[PBE0-D3(BJ)/SMD//B3LYP-D4 with no outer waters] aqueous conversion of [TiCl2(H2O)4]²⁺ (octahedral, singlet) to [TiCl2(H2O)5]²⁺ (pentagonal bipyramidal, singlet), balanced by liquid water (remark: not checked against measurements): ΔG⦵ at 25 °C = 29.7 kJ/mol
[PBEsol] wurtzite BeO (P6₃mc, hexagonal), hydrogen at an interstitial site, charge +1 (remark: its small supercell probably lowers the symmetry; rough, as an atom is too loosely held to be harmonic): smallest eigenvalue of the on-site force-constant matrix of H = 1.1 eV/Å², middle eigenvalue of the on-site force-constant matrix of H = 1.1 eV/Å², on-site force constant of H along the stiffest direction = 48.4 eV/Å²
[LAK] Ir1 Si1 Ta1 (Pnma, orthorhombic), r2SCAN structure, axes b < a < c: ⟨vF⟩ = 3.73 ×10⁵ m/s
[HSE06] wurtzite InN, nitrogen-site phosphorus (remark: a further charge may be stable; this method missed its lab check): only thermodynamically stable charge state = 0.00 e
[r²SCAN-D4/SMD//B3LYP-D4] aqueous In-N scission with H₃PO₄ as the etching species (In(OH)₂(H₂O)-NHIn(OH)₂(H₂O) cluster for InN), 3 further explicit waters, etchant at 1 mol/L, a path on which the metal first binds the new group (remark: this method missed its lab check; the metal has fewer neighbors than in many solids, so may react far more easily than its film; the metal may hold too few waters; ωB97M-V's barriers on metals are below measured ones; forms with a further bridge, which can be much lower, were left out): Δ‡G at 25 °C (greatest increase from the reactants or any preceding local minimum) = 75.3 kJ/mol, per-bond log10 TST rate (rate in s⁻¹) for 1 M etchant at T = 25 °C = -0.4
[RPBE on PBEsol geometries] W (Im-3m, cubic), substitutional Ru on the W site at the 1/2⟨111⟩ screw dislocation, Burgers vector 1/2⟨111⟩, line along ⟨111⟩, one defect per 8.2 Å of line (remark: the same calculation in r2SCAN missed its lab check): segregation energy to the dislocation, sign chosen so that positive means attraction = 0.73 eV
[PBEsol] wurtzite-type GaN with charge-balanced vacancy concentrations of 4.17% on the cation sublattice and 4.17% on the N sublattice, stress-free, Ga46N46 cell, lowest unconstrained path found for polarization reversal in 48 formula units (remark: not checked against measurements): switching barrier Eb = 82.4 meV per formula unit
[B2GP-PLYP-D3(BJ)//ωB97X-D3(BJ)] gas-phase dissociative ionization e⁻ + SnMe(OH)3 → SnMe(OH)2 + OH⁺ + 2 e⁻ (remark: not checked against measurements): Eth (thermochemical, 0 K) = 16.83 eV
[rev-vdW-DF2] Sb adatom on a freestanding 1T-phase PtS₂ monolayer (remark: not checked against measurements): ΔHf (neutral, Δμ_Sb = 0, bulk Sb reference) = 1.59 eV
[r²SCAN-D4//ωB97X-D3(BJ)] gas-phase bond fission of HfClBr₂ yielding HfClBr + Br (remark: not checked against measurements): bond dissociation energy at 0 K = 4.74 eV
[transition-state theory on r²SCAN+rVV10] β-Si3N4(0001) with 6.0 OH and 6.0 NH per nm², carrying the product of O-H* + MoO2(acac)2 → O-MoO2(acac)* + Hacac, reaction MoO2(acac)* + H2 → MoHO2* + Hacac, 1.50 nm² cell, gas at 10 Pa (remark: not checked against measurements; the slab has a lower form): log10 of the rate coefficient for desorption of the gaseous product in s⁻¹ at 250 °C = 10.4, log10 of the reactive sticking probability at 250 °C = -15.8
[HSE06] wurtzite AlN (P63mc), Cr on Al's site, with the pure elements as reservoirs (remark: a hybrid suits this metal reservoir poorly; not checked against measurements): defect formation enthalpy with the Fermi energy at midgap = 3.09 eV, defect charge state q (EF at midgap) = 0.00 e, E_f(q = +2, EF = E_VBM) = 0.46 eV, E_f(q = +1, EF = E_VBM) = 0.60 eV, E_f(q = 0, EF = E_VBM) = 3.09 eV, E_f(q = -1, EF = E_VBM) = 6.66 eV
[rev-vdW-DF2 with spin-orbit coupling] MoS₂–WS₂ bilayer stacked AbA–CbC with the upper WS₂ layer rotated in plane by 180°, sites lettered from the bottom, anions in capitals, strained to a common lattice, doped by two symmetric gates, carriers at 300 K, atoms held fixed (remark: not checked against measurements): proportion of carriers residing in layer 1 from the bottom for a total sheet electron density of 0.3×10¹³ cm⁻² = 0.94, proportion of carriers residing in layer 2 from the bottom for a total sheet electron density of 0.3×10¹³ cm⁻² = 0.06, proportion of carriers residing in layer 1 from the bottom for a total sheet electron density of 1×10¹³ cm⁻² = 0.87, proportion of carriers residing in layer 2 from the bottom for a total sheet electron density of 1×10¹³ cm⁻² = 0.13, proportion of carriers residing in layer 1 from the bottom for a total sheet electron density of 3×10¹³ cm⁻² = 0.72, proportion of carriers residing in layer 2 from the bottom for a total sheet electron density of 3×10¹³ cm⁻² = 0.28
[PBE0-D3(BJ)//ωB97X-D3(BJ)] NbO(NH₂)₂⁺ + NH₂ + 2e⁻ channel in electron ionization of gas-phase NbO(NH₂)₃ (remark: not checked against measurements; a structure keeps a stray imaginary mode): Eth (thermochemical, 0 K) = 10.92 eV
[RPBE//rev-vdW-DF2] decomposition of adsorbed HCl to Cl and H adatoms over Ru/Si-terminated RuSi(110) (CsCl prototype) (remark: not checked against measurements): reaction energy at infinite separation of the adsorbed species = -0.59 eV
[HISS] O vacancy close to the interface of polar 4H-SiC surfaces with nitrided SiO₂, 4.3 Å into the amorphous SiO2 from interface 2, the C face, (000-1), of 4H-SiC against nitrided SiO2, at a site bonded to 2 Si (remark: one site in one model; one charge is only metastable; the same calculation in HSE06 missed its lab check): E(+1/0) − EV in terms of the 4H-SiC valence band edge = -0.32 eV